DFT results

Crystal	Symmetry	Functional	Remark	Volume [Å³/atom]
Nb5Tl	Cmmm	HISS+SOC	-	18.3
SrMnSb2	P4/nmm	PET-OMat-S (machine-learned potential)	not the ground state	27.5
TiIr4Al5	P4/mmm	r2SCAN	-	14.0
RuCrP2	Pmc21	r2SCAN	-	12.6
Fe9Al8In4	P1	PET-OMat-S (machine-learned potential)	-	14.9
CsInVCl6	P312	PBEsol	not the ground state	31.3
Ti2RuSi2	P4/mbm	PBEsol	-	14.3
Al2B4SbPAs4	Cm	r2SCAN	-	16.9
Pd2AsTe	P21/c	PET-OMat-S (machine-learned potential)	-	19.9
Mg2AuGaSe4	I-42m	PBEsol	-	25.2
ZrCuIn	F-43m	PBEsol	-	19.3
Rb2AlInAs2O	P1	SevenNet-l3i5 (machine-learned potential)	-	27.8